DFT results

DFT-r2SCAN predicts that an In atom (bonded to 5 O; 2.83 Å from the defect) at an O vacancy (charge +2; the missing O was bonded to 4 In; nearest metals In at 2.3 Å, In at 2.4 Å, In at 2.4 Å, In at 2.8 Å and In at 3.4 Å) in amorphous In-Ga-Zn oxide (In:Ga:Zn = 10:1:1) (remark: not checked against measurements; a learned potential made the glass; without the cell's charged background, about 0.2 eV higher per unit of positive charge; with the core hole its sign may differ) has an initial-state In 1s binding-energy shift (relative to its element's mean in the defect-free film) of 0.27 eV and an initial-state In 1s binding-energy shift (relative to the same atom without the defect) of 0.31 eV. DFT-r2SCAN gives an In atom (bonded to 5 O; to 6 O without the defect; 2.52 Å from the defect) at an O vacancy (charge 0; the missing O was bonded to 4 In; nearest metals In at 2.0 Å, In at 2.1 Å, In at 2.5 Å, In at 2.5 Å and Ga at 3.5 Å) in amorphous InGaZnO4 of low density (5.53 g/cm³) (remark: not checked against measurements; a learned potential made the glass; with the core hole its sign may differ) an initial-state In 1s binding-energy shift (relative to its element's mean in the defect-free film) of 0.10 eV and an initial-state In 1s binding-energy shift (relative to the same atom without the defect) of 0.18 eV. DFT-r2SCAN gives an In atom (bonded to 5 O and 1 H; to 5 O without the defect; 2.14 Å from the defect) at interstitial H (charge -1; as H on metal; nearest metals Ga at 1.6 Å, In at 2.1 Å, Ga at 2.9 Å, Ga at 3.3 Å and Ga at 3.7 Å) in amorphous indium gallium zinc oxide with an atomic ratio of In:Ga:Zn = 2:1:1 (remark: not checked against measurements; a learned potential made the glass; usually not the lowest form at this charge; includes a lasting rearrangement of the glass; without the cell's charged background, about 0.2 eV higher per unit of positive charge; with the core hole its sign may differ) an initial-state In 1s binding-energy shift (relative to its element's mean in the defect-free film) of 0.27 eV and an initial-state In 1s binding-energy shift (relative to the same atom without the defect) of -0.04 eV. DFT-r2SCAN predicts that an In atom (bonded to 6 O; 3.58 Å from the defect) at an O vacancy holding two H (charge 0; as two H on metals; the missing O was bonded to 3 In and 1 Zn; nearest metals In at 2.1 Å, In at 2.1 Å, In at 2.1 Å, In at 3.3 Å and In at 3.8 Å) in amorphous indium gallium zinc oxide with an atomic ratio of In:Ga:Zn = 4:1:1 (remark: not checked against measurements; a learned potential made the glass; includes a lasting rearrangement of the glass; with the core hole its sign may differ) has an initial-state In 1s binding-energy shift (relative to its element's mean in the defect-free film) of -0.24 eV and an initial-state In 1s binding-energy shift (relative to the same atom without the defect) of -0.10 eV. DFT-r2SCAN gives an In atom (bonded to 5 O; 3.51 Å from the defect) at an O vacancy holding one H (charge +1; as H on metal; the missing O was bonded to 1 In and 3 Zn; nearest metals Zn at 2.0 Å, Zn at 2.1 Å, Zn at 2.4 Å, In at 2.5 Å and In at 3.0 Å) in amorphous indium gallium zinc oxide with an atomic ratio of In:Ga:Zn = 3:1:1 (remark: not checked against measurements; a learned potential made the glass; without the cell's charged background, about 0.2 eV higher per unit of positive charge; with the core hole its sign may differ) an initial-state In 1s binding-energy shift (relative to its element's mean in the defect-free film) of 0.08 eV and an initial-state In 1s binding-energy shift (relative to the same atom without the defect) of -0.16 eV. DFT-r2SCAN gives an In atom (bonded to 5 O; 2.78 Å from the defect) at interstitial H (charge -1; as H on metal; nearest metals In at 1.8 Å, Zn at 2.3 Å, In at 2.8 Å, Zn at 3.0 Å and Zn at 3.1 Å) in amorphous indium gallium zinc oxide with an atomic ratio of In:Ga:Zn = 4:2:3 (remark: not checked against measurements; a learned potential made the glass; usually not the lowest form at this charge; without the cell's charged background, about 0.2 eV higher per unit of positive charge; with the core hole its sign may differ) an initial-state In 1s binding-energy shift (relative to its element's mean in the defect-free film) of 0.02 eV and an initial-state In 1s binding-energy shift (relative to the same atom without the defect) of 0.27 eV. DFT-r2SCAN gives an In atom (bonded to 5 O; 2.44 Å from the defect) at an O vacancy (charge +2; the missing O was bonded to 1 In and 2 Ga; nearest metals Ga at 2.0 Å, In at 2.4 Å, Ga at 2.6 Å, Zn at 2.6 Å and In at 3.2 Å) in amorphous In-Ga-Zn oxide (In:Ga:Zn = 1:2:1) (remark: not checked against measurements; a learned potential made the glass; includes a lasting rearrangement of the glass; without the cell's charged background, about 0.2 eV higher per unit of positive charge; with the core hole its sign may differ) an initial-state In 1s binding-energy shift (relative to its element's mean in the defect-free film) of 0.47 eV and an initial-state In 1s binding-energy shift (relative to the same atom without the defect) of 0.07 eV. DFT-r2SCAN gives an In atom (bonded to 5 O and 1 H; to 5 O without the defect; 1.92 Å from the defect) at interstitial H (charge -1; as H on metal; nearest metals Ga at 1.6 Å, In at 1.9 Å, Ga at 2.7 Å, In at 2.9 Å and Ga at 3.0 Å) in non-crystalline In-Ga oxide of metal composition In:Ga = 1:1 (remark: not checked against measurements; a learned potential made the glass; usually not the lowest form at this charge; without the cell's charged background, about 0.2 eV higher per unit of positive charge; with the core hole its sign may differ) an initial-state In 1s binding-energy shift (relative to its element's mean in the defect-free film) of 0.21 eV and an initial-state In 1s binding-energy shift (relative to the same atom without the defect) of -0.12 eV. DFT-r2SCAN predicts that an In atom (with a share of the trapped electrons; neighbours O at 2.18, 2.19, 2.23 and 2.34 Å; nearest metal Ga at 2.60 Å; 2.74 Å from the defect) at interstitial H (charge -1; as a hydroxyl; nearest metals Ga at 2.4 Å, Ga at 2.4 Å, Ga at 2.5 Å, In at 2.7 Å and In at 2.9 Å) in amorphous In-Ga-Zn oxide (In:Ga:Zn = 1:4:1) (remark: not checked against measurements; a learned potential made the glass; metals trap two of the electrons, and in HSE06 such forms are almost never as stable as charge +1; includes a lasting rearrangement of the glass; without the cell's charged background, about 0.2 eV higher per unit of positive charge; with the core hole its sign may differ) has an initial-state In 1s binding-energy shift (relative to its element's mean in the defect-free film) of 0.45 eV and an initial-state In 1s binding-energy shift (relative to the same atom without the defect) of 0.23 eV. DFT-r2SCAN gives an In atom (neighbours O at 2.12, 2.15, 2.30, 2.31, 2.39 and 2.58 Å; H at 1.84 Å; nearest metal In at 3.14 Å; 1.84 Å from the defect) at interstitial H (charge -1; as H on metal; nearest metals In at 1.8 Å, In at 2.0 Å, In at 2.2 Å, In at 3.0 Å and In at 3.4 Å) in amorphous form of In2O3 (remark: not checked against measurements; a learned potential made the glass; usually not the lowest form at this charge; includes a lasting rearrangement of the glass; without the cell's charged background, about 0.2 eV higher per unit of positive charge; with the core hole its sign may differ) an initial-state In 1s binding-energy shift (relative to its element's mean in the defect-free film) of 0.29 eV and an initial-state In 1s binding-energy shift (relative to the same atom without the defect) of -0.25 eV. DFT-r2SCAN predicts that an In atom (bonded to 6 O; to 5 O without the defect; 2.71 Å from the defect) at interstitial H (charge +1; as a hydroxyl; nearest metals In at 2.5 Å, In at 2.7 Å, In at 2.7 Å, In at 2.9 Å and In at 3.2 Å) in non-crystalline In-Ga oxide of metal composition In:Ga = 3:1 (remark: not checked against measurements; a learned potential made the glass; without the cell's charged background, about 0.2 eV higher per unit of positive charge; with the core hole its sign may differ) has an initial-state In 1s binding-energy shift (relative to its element's mean in the defect-free film) of -0.03 eV and an initial-state In 1s binding-energy shift (relative to the same atom without the defect) of 0.13 eV. DFT-r2SCAN gives an In atom (bonded to 5 O; 2.76 Å from the defect) at an O vacancy (charge +2; the missing O was bonded to 1 In, 1 Ga and 1 Zn; nearest metals Zn at 2.4 Å, Ga at 2.7 Å, In at 2.8 Å, Zn at 3.2 Å and Zn at 3.3 Å) in amorphous indium gallium zinc oxide with an atomic ratio of In:Ga:Zn = 5:1:6 (remark: not checked against measurements; a learned potential made the glass; without the cell's charged background, about 0.2 eV higher per unit of positive charge; with the core hole its sign may differ) an initial-state In 1s binding-energy shift (relative to its element's mean in the defect-free film) of 0.09 eV and an initial-state In 1s binding-energy shift (relative to the same atom without the defect) of -0.26 eV. DFT-r2SCAN gives an In atom (bonded to 5 O; to 6 O without the defect; 2.42 Å from the defect) at an O vacancy holding one H (charge +1; as H on metal; the missing O was bonded to 2 In and 2 Zn; nearest metals Zn at 2.0 Å, Zn at 2.1 Å, In at 2.1 Å, In at 2.4 Å and Zn at 3.4 Å) in amorphous In-Zn oxide (In:Zn = 1:2) (remark: not checked against measurements; a learned potential made the glass; without the cell's charged background, about 0.2 eV higher per unit of positive charge; with the core hole its sign may differ) an initial-state In 1s binding-energy shift (relative to its element's mean in the defect-free film) of 0.28 eV and an initial-state In 1s binding-energy shift (relative to the same atom without the defect) of 0.48 eV.